With PBEsol on rescaled r2SCAN geometries, we obtain for an interstitial nitrogen atom in scandium trialuminide (Pm-3m) (ground-state configuration, N adjacent to 4 Al and 2 Sc, for NH3 reacting to give dissolved N and free H2) (remark: not checked against measurements) a solution energy (without zero-point energy) of 0.50 eV and a solution energy (with zero-point energy from r2SCAN) of 0.08 eV.